First-principles data

otherwise H-saturated Si(001)(2×1), reaction Cl* + H* → HCl(g) (recombinative desorption) with one atom from each of two neighbouring top atoms that aren't dimerised (SiH-Cl and GeH-H), 2.36 nm² supercell by transition-state theory on ωB97M-V//r2SCAN+rVV10 (remark: r2SCAN+rVV10 missed its lab check on barriers; a lower path may exist) → log k (base 10, s⁻¹), 400 °C -3.4, log k (base 10, s⁻¹), 600 °C 0.4, log k (base 10, s⁻¹), 800 °C 2.7, log k (base 10, s⁻¹), 1000 °C 4.4
OH-terminated α-cristobalite SiO2(101), 4.9 single SiOH/nm², reaction O-AlMe2* + N2O → O-AlMe(OMe)* + N2 (oxidant's insertion; following O-H* + AlMe3 → O-AlMe2* + CH4; the grafted Al is bonded to one O and one OH of the surface), 1.63 nm² supercell by transition-state theory on r2SCAN+rVV10 (remark: not checked against measurements) → log10 of the rate constant in s⁻¹ from the adsorbed state at 300 °C -1.4, log10 of the rate constant in s⁻¹ from the adsorbed state at 400 °C 0.8
clean Si0.5Ge0.5(001)-2×1, reaction AsH3(g) → AsH2* + H* (dissociative adsorption) at the two atoms of one dimer (bare Si and bare Si), 2.46 nm² cell by transition-state theory on r2SCAN+rVV10 (remark: this method missed its lab check on barriers; one random arrangement of the alloy) → log10 of the rate constant in s⁻¹ from the adsorbed state at 1000 °C 10.0
aminated monoclinic HfO2(001), with 3.8 bridging NH2 and 3.8 bridging OH per nm², reaction N-H* + Hf(NMe2)4 → N-Hf(NMe2)3* + HNMe2 (first ligand exchange), 1.06 nm² supercell by transition-state theory on rev-vdW-DF2//r2SCAN+rVV10 (remark: r2SCAN+rVV10 missed its lab check on barriers) → log10 of the rate constant in s⁻¹ from the adsorbed state at 100 °C 6.6, log10 of the rate constant in s⁻¹ from the adsorbed state at 200 °C 7.9, log10 of the rate constant in s⁻¹ from the adsorbed state at 300 °C 8.7, log10 of the rate constant in s⁻¹ from the adsorbed state at 400 °C 9.3
clean Si(001)-2×1 with a single As atom at the nearest non-bonded equivalent surface site, reaction AsH3(g) → AsH2* + H* (dissociative adsorption) at the two atoms of one dimer (bare Si and bare Si), 2.36 nm² supercell by transition-state theory on RPBE//r2SCAN+rVV10 (remark: r2SCAN+rVV10 missed its lab check on barriers; a lower path may exist; the adsorbed state is at another site) → log10 of the rate constant in s⁻¹ from the adsorbed state at 400 °C 8.7, log10 of the rate constant in s⁻¹ from the adsorbed state at 600 °C 9.6, log10 of the rate constant in s⁻¹ from the adsorbed state at 800 °C 10.1, log10 of the rate constant in s⁻¹ from the adsorbed state at 1000 °C 10.5